Simulation summary

r²SCAN gives the N–P complex (N$_{\mathrm{O}}$–P$_{\mathrm{Si}}$) in alpha-quartz SiO$_2$ (lowest formation energy configuration for each q) (remark: not checked against measurements) a relaxation volume in charge state 0 of -4.1 Å3, a slope of the defect formation energy versus biaxial strain in the (001) plane (tensile positive) for charge state 0 of 16 meV/%, a minimum ∂E$_{form}$/∂ε over orientations, uniaxial tension along [100] with lateral relaxation, charge state 0 of -2 meV/% and a dE_f/dε for uniaxial stress ∥ [100] (ε > 0 in tension, q = 0, max. over orientations) of 19 meV/%.
r²SCAN predicts that the O–O complex (O$_{\mathrm{i}}$–O$_{\mathrm{i}}$) in β-Si$_3$N$_4$ (lowest formation energy configuration for each q) (remark: not checked against measurements) has an Ω$_{rel}$ for q = -2 with E$_F$ at the valence-band maximum of 12.0 Å3, a V$_{rel}$ (q = -2, E$_F$ = CBM) of 7.4 Å3, a change in formation energy per unit tensile biaxial strain in the (001) plane for charge state -2 with the Fermi level at the valence band maximum of -320 meV/%, a strain sensitivity of the defect formation energy under [100] uniaxial tensile stress, signed minimum over orientations (q = -2, Fermi level at VBM) of -179 meV/% and an upper limit over orientations of the formation energy vs. tensile strain slope, uniaxial stress along [100], charge -2, Fermi energy at the valence band edge of -19 meV/%.
r²SCAN predicts that the bound F–vacancy pair, with the vacancy on the Ru site, in cubic RuAl in Pm-3m, #221 (F adjacent to 2 Al and 2 Ru) (remark: rough, from a coarse k-mesh) has an Ω$_{rel}$ of 2.9 Å3.
HSEsol predicts that the vacancy–H complex (V$_{\mathrm{In}}$–H$_{\mathrm{i}}$) in monoclinic InGaZnO$_4$ in P2/m, #10 (cations ordered, energetically most favourable configuration at each charge) (remark: not checked against measurements) has an Ω$_{rel}$ for q = -1 with E$_F$ at the valence-band maximum of 0.8 Å3 and a V$_{rel}$ (q = -1, E$_F$ = CBM) of -2.9 Å3.
DD-r2SCAN predicts that the Al–In complex (Al$_{\mathrm{Si}}$–In$_{\mathrm{Si}}$) in diamond cubic Si in Fd-3m, #227 (lowest formation energy configuration for each q) has a relaxation volume in charge state 0 of 17.1 Å3, a slope of the defect formation energy versus biaxial strain in the (001) plane (tensile positive) for charge state 0 of -134 meV/%, a minimum ∂E$_{form}$/∂ε over orientations, uniaxial tension along [110] with lateral relaxation, charge state 0 of -115 meV/% and a dE_f/dε for uniaxial stress ∥ [110] (ε > 0 in tension, q = 0, max. over orientations) of -11 meV/%.
r²SCAN gives C trapped at a vacancy of Ni in Ni3Si in Pm-3m (C next to 5 Ni) (remark: rough, from a coarse k-mesh) an Ω$_{rel}$ of 4.5 Å3.
r²SCAN gives H trapped at a vacancy in Ti in P63/mmc (H next to 5 Ti) (remark: rough, from a coarse k-mesh) an Ω$_{rel}$ of -3.4 Å3.
HSEsol gives a vacancy of O next to a vacancy of Zn in wurtzite ZnO in P63mc (in its lowest form at each charge) (remark: not checked against measurements) an Ω$_{rel}$ for q = +1 with E$_F$ at the valence-band maximum of 10.2 Å3, a V$_{rel}$ (q = +1, E$_F$ = CBM) of 12.6 Å3, a change in formation energy per unit tensile biaxial strain in the (001) plane for charge state +1 with the Fermi level at the valence band maximum of -127 meV/%, a strain sensitivity of the defect formation energy under [100] uniaxial tensile stress, signed minimum over orientations (q = +1, Fermi level at VBM) of -45 meV/% and an upper limit over orientations of the formation energy vs. tensile strain slope, uniaxial stress along [100], charge +1, Fermi energy at the valence band edge of -24 meV/%.
HSE06 gives a substitutional As impurity in diamond (C) (lowest formation energy configuration for each q) an Ω$_{rel}$ for q = +1 with E$_F$ at the valence-band maximum of 10.8 Å3, a V$_{rel}$ (q = +1, E$_F$ = CBM) of 11.7 Å3, a change in formation energy per unit tensile biaxial strain in the (001) plane for charge state +1 with the Fermi level at the valence band maximum of -559 meV/% and a strain derivative of the defect formation energy under uniaxial tension along [110], charge state +1, Fermi level at the VBM of -277 meV/%.
r²SCAN gives the bound O–vacancy pair, with the vacancy on the Al site, in cubic Mo$_3$Al in Pm-3n, #223 (O in 4-fold Mo coordination) (remark: rough, from a coarse k-mesh) an Ω$_{rel}$ of -0.7 Å3.
HSE06 predicts that the Mg–vacancy complex (Mg$_{\mathrm{Al}}$–V$_{\mathrm{Al}}$) in wurtzite AlN in P6$_3$mc, #186 (in the lowest-energy configuration along its migration path) (remark: the pair may not be bound; a rival form or path lies close; not checked against measurements) has an Ω$_{rel}$ for q = -4 with E$_F$ at the valence-band maximum of 13.8 Å3 and a V$_{rel}$ (q = -4, E$_F$ = CBM) of -14.2 Å3.
PBEsol gives an Al-vacancy complex (Al$_{\mathrm{Nb}}$–V$_{\mathrm{Nb}}$) in bcc Nb (in the lowest-energy configuration along its migration path) (remark: a rival form or path lies close; this method missed its lab check) an Ω$_{rel}$ of -10.3 Å3.
HSE06 gives Cu at an interstitial site in monoclinic ordered Hf$_{0.5}$Zr$_{0.5}$O$_2$ in Pc, #7 (atomically ordered alloy, minimum-energy site along the migration pathway) (remark: a rival form or path lies close; not checked against measurements) an Ω$_{rel}$ for q = +1 with E$_F$ at the valence-band maximum of 9.3 Å3 and a V$_{rel}$ (q = +1, E$_F$ = CBM) of 11.1 Å3.
r²SCAN predicts that an As dopant on a Ge site in argutite (GeO$_2$) (lowest formation energy configuration for each q) (remark: not checked against measurements) has an Ω$_{rel}$ for q = +1 with E$_F$ at the valence-band maximum of -0.6 Å3, a V$_{rel}$ (q = +1, E$_F$ = CBM) of 7.6 Å3, a change in formation energy per unit tensile biaxial strain in the (001) plane for charge state +1 with the Fermi level at the valence band maximum of 1 meV/% and a strain derivative of the defect formation energy under uniaxial tension along [100], charge state +1, Fermi level at the VBM of 0 meV/%.
r²SCAN predicts that Mg at an interstitial site in corundum (Al$_2$O$_3$) (in the lowest-energy configuration along its migration path) (remark: not checked against measurements) has an Ω$_{rel}$ for q = +2 with E$_F$ at the valence-band maximum of 11.5 Å3 and a V$_{rel}$ (q = +2, E$_F$ = CBM) of 27.4 Å3.
r²SCAN gives H at a vacancy trap site in hexagonal Re in P6$_3$/mmc, #194 (H in 3-fold Re coordination) (remark: rough, from a coarse k-mesh) an Ω$_{rel}$ of -3.1 Å3.